- WMoH2Br4 (space group C2/m): r2SCAN+U max. atomic moment 1.36 μB, volume magnetization μ$_{0M}$ 0.00 T
- GaIBr$_2$ (space group C2/m): r2SCAN+D4 calculated direct band gap 3.23 eV
- Ca2(C2O4)Cl2·2H2O (space group C2/m): r2SCAN+rVV10 formation energy per atom -1.85 eV per atom
- RbScSe$_2$ (space group C2/c): HSE06 hybrid DFT calculated direct band gap 3.21 eV
- Rb$_2$Zn$_3$GeAs$_4$ (space group C222): r2SCAN+rVV10 ρ 5.06 g/cm^3, decomposition energy ΔE$_d$ (compound minus competing phases) 14 meV per atom, E$_{coh}$ 2.71 eV per atom, density of states at the Fermi energy 0.06 per eV per atom
- 1T-PtS$_2$ (space group P$\bar{3}$m1): r2SCAN+rVV10 ρ 7.68 g/cm^3, decomposition energy ΔE$_d$ (compound minus competing phases) -99 meV per atom, E$_{coh}$ 4.54 eV per atom [measured: density 7.85 g/cm³ (hexagonal, 298 K), cohesive energy 4.25 eV per atom (heats of formation)]
- Na$_4$WO$_5$ (space group P$\bar{1}$): DFT (PBE) net magnetic moment μ 0.00 Bohr magnetons per atom
- MnFe2V3O12 (space group Cc): r2SCAN+U formation energy per atom -2.07 eV per atom
- Li$_2$BO$_2$F (space group Pmc2$_1$): r2SCAN meta-GGA formation energy per atom -2.74 eV per atom
- BiInO$_3$ (space group Pna2$_1$): DD-r2SCANH with spin-orbit coupling calculated band gap 4.29 eV
- Ba$_3$Nb$_2$O$_8$ (space group R$\bar{3}$): r2SCAN+rVV10 formation energy per atom -3.21 eV per atom
- FeF$_4$ (space group P2$_1$/c): r2SCAN meta-GGA max. atomic moment 3.00 μB, volume magnetization μ$_{0M}$ 0.00 T, ferromagnetic stabilization energy relative to the lowest competing magnetic order -24 meV per magnetic atom
- Rb$_2$CrBr$_4$ (space group P4/mmm): r2SCAN+U formation energy per atom -1.56 eV per atom
- KRu$_2$Ge$_2$ (space group I4/mmm): r2SCAN meta-GGA ρ 6.34 g/cm^3, decomposition energy ΔE$_d$ (compound minus competing phases) 97 meV per atom, E$_{coh}$ 4.37 eV per atom, density of states at the Fermi energy 0.61 per eV per atom
- K$_2$RhN$_2$ (space group P$\bar{3}$m1): r2SCAN meta-GGA formation energy per atom -0.16 eV per atom
- CuCl$_2$·2H$_2$O (space group C2/m): r2SCAN+rVV10 formation energy per atom -0.98 eV per atom [measured: CuCl2(H2O)2 (Pmna): formation enthalpy -808 kJ/mol, or -0.93 eV/atom (298 K)]